DFT results

Q: What does r²SCAN give for zinc monoselenide (F-43m, No. 216) (stretched along [110], otherwise unconstrained)?
A: The shortest Zn-Se distance (among the unstrained crystal's neighbours, at the highest stress) is 2.41 Å and the longest Zn-Se distance (among the unstrained crystal's neighbours, at the highest stress) is 2.73 Å.